Calculated properties

## zinc-blende BeS (F-43m), P on S's site, in the growth that favours it most
r2SCAN with HSE06 band edges results
formation energy with Fermi level at valence band top (charge +1): 1.08 eV
formation energy with Fermi level at valence band top (charge 0): 1.34 eV
formation energy with Fermi level at valence band top (charge -1): 3.06 eV

## WxMo1−xS2 (x = 0.381) (#194), disordered solid solution
r2SCAN+rVV10 results
formation energy: -0.96 eV per atom

## NiIrSe4 (C2/m)
r2SCAN+rVV10 results
calculated band gap: 0.00 eV

## MnF5 (#4), (001)-oriented surface, terminated by half a layer of F, with F, Mn, half a layer of F and F beneath, from the bulk band edges
r2SCAN+rVV10 results
remark: The electron affinity lies outside the usual range, so it may be wrong
ionization energy: 9.74 eV

## Cd8Te7Se (#216), (210)-oriented surface, terminated by 2 Cd (out of 3 Cd), with Te3Se beneath, from the bulk band edges
r2SCAN+rVV10 results
ionization energy: 5.65 eV

## clinoenstatite-type MgGeO3, hole self-trapping
DFT (r2SCAN) results
trapping energy: 0.70 eV
level above valence band: 2.00 eV
distortion energy: 1.30 eV

## BaIrP (#198)
DFT (r2SCAN) results
formation energy: -1.09 eV per atom

## ZnO (#186), (10-10)-oriented surface, ZnO-terminated, with Zn2O2 beneath, from the bulk band edges
DFT (r2SCAN) results
electron affinity: 4.84 eV
experiment: ZnO (wurtzite, P63mc): electron affinity 4.57 eV (298 K)

## ZrNi4As2 (P42/mnm), (110) surface, ending in Zr2As2 over 2 Ni and, on the other side, ending in 2 Ni over Ni2As
DFT (r2SCAN) results
mean surface energy: 1.63 J/m²
mean tensile surface stress averaged over directions: 2.7 N/m

## perovskite KMgF3 (#221), lithium substitutional on magnesium, under the most favorable growth conditions for the defect
r2SCAN with HSE06 band edges results
remark: further charges may be stable
formation energy with Fermi level in mid gap: -1.65 eV

## Cu2BeSiS4 (I-42m)
DFT (r2SCAN) results
nearest neighbours (Be–S): 2.15 Å
nearest neighbours (Si–S): 2.16 Å
nearest neighbours (Cu–S): 2.27 Å

## Rb2TbYO4 (#164), interstitial hydrogen atom, under the most favorable growth conditions for the defect
r2SCAN with HSE06 band edges results
formation energy with Fermi level in mid gap: 1.21 eV

## Rb2Li2GeO4 (P-1), (101) surface, ending in Li over 2 Rb
DFT (r2SCAN) results
outer atoms move out from slab middle (Li): -0.26 Å

## AlAsO4 (#152), oxygen self-interstitial
hybrid DFT (HSE06) results
transition level above valence band (+1/0): 1.65 eV
transition level below conduction band (+1/0): 4.64 eV
transition level above valence band (0/-1): 3.70 eV
transition level below conduction band (0/-1): 2.58 eV
transition level above valence band (-1/-2): 4.15 eV
transition level below conduction band (-1/-2): 2.13 eV

## LiAsF6 (#148), fluorine vacancy defect
r2SCAN with HSE06 band edges results
zero phonon line (hole capture at charge 0): 4.70 eV
relaxation energy (hole capture at charge 0): 2.59 eV
mean phonon energy (hole capture at charge 0): 51 meV
lower bound on the Huang Rhys factor (hole capture at charge 0): 50.4
classical barrier to nonradiative capture (hole capture at charge 0): 0.43 eV
emission peak if radiative (hole capture at charge 0): 2.11 eV

## Sc3Ru3As2P (P-62m), (10-10) surface, ending in Sc over As
DFT (r2SCAN) results
work function: 3.75 eV

## InGa2Sb3 (#9), carbon substitutional on antimony, Wyckoff position 4a (0.37, 0.41, 0.11)
hybrid DFT (HSE06) results
transition level above valence band (0/-1): 0.01 eV
transition level below conduction band (0/-1): 0.63 eV

## Nb3Ir (#223), (100)-oriented surface, terminated by half a layer of Nb, with Nb2Ir beneath
DFT (r2SCAN) results
work function: 4.10 eV

## rutile SnO2 (P42/mnm), Li on Sn's site, in the growth that favours it most
r2SCAN with HSE06 band edges results
remark: further charges may be stable
formation energy with Fermi level in mid gap: 6.18 eV

## HP2-SiS2, aluminum substitutional on silicon, Wyckoff position 4e at (0.37, 0.13, 0.0)
r2SCAN with HSE06 band edges results
remark: further charges may be stable
unpaired electrons (charge 0): 1
unpaired electrons (charge -1): 0.00

## Ti3Mn2In (#123), (101)-oriented surface, terminated by half a layer of TiIn, with Ti beneath
DFT (r2SCAN) results
surface energy: 2.15 J/m²

## PdSiSe3 (#12), (20-1)-oriented surface, Se-terminated, with Pd beneath
r2SCAN+rVV10 results
outer atoms move out from slab middle (Se): 0.01 Å

## CdZn4Te4Se (#44), lithium substitutional on cadmium, under the most favorable growth conditions for the defect
r2SCAN+rVV10 with HSE06 band edges results
formation energy with Fermi level at valence band top (charge 0): 0.82 eV
formation energy with Fermi level at valence band top (charge -1): 0.86 eV

## LiSrBi (#62), (001)-oriented surface, Li-terminated, with Bi beneath, from the bulk band edges
hybrid DFT (HSE06) results
ionization energy: 2.85 eV

## baddeleyite (ZrO2), nitrogen substitutional on oxygen next to an yttrium substitutional on zirconium
hybrid DFT (HSE06) results
remark: N_O–Y_Zr(+6) has rearranged away from the named sites; the host may rearrange around N_O–Y_Zr(+6); N_O–Y_Zr(+6) may not be converged
net spin moment (charge +6): 0 μB

## Mg4Al (#71), (110)-oriented surface, Mg4Al-terminated, with Mg4Al beneath
DFT (r2SCAN) results
tensile surface stress averaged over directions: 1.0 N/m

## AgInxRh1−xO2 (x = 0.733) (#166), disordered solid solution
DFT (r2SCAN) results
mixing energy: 5.1 meV/atom
interaction parameter: 0.104 eV per shared site
density: 7.36 g/cm³
volume above Vegard's law: -0.1 %

## stannite Cu2ZnGeS4 (I-42m), (110) surface, ending in half a plane of Cu2S2 over ZnGeS2, from the bulk band edges
DFT (r2SCAN) results
electron affinity: 4.75 eV

## Ti3GeO7 (#11)
DFT (r2SCAN) results
calculated band gap: 2.10 eV

## Ca6As3P (#14), (10-1)-oriented surface, terminated by 2 Ca, with Ca beneath, from the bulk band edges
hybrid DFT (HSE06) results
ionization energy: 3.67 eV

## chalcopyrite AgInS2, indium on the silver site
r2SCAN with HSE06 band edges results
remark: further charges may be stable
unpaired electrons (charge +2): 0.00
unpaired electrons (charge +1): 1

## Ca2Nb2O7 (#4), (100)-oriented surface, O-terminated, with Nb, O and NbO beneath, from the bulk band edges
hybrid DFT (HSE06) results
ionization energy: 7.35 eV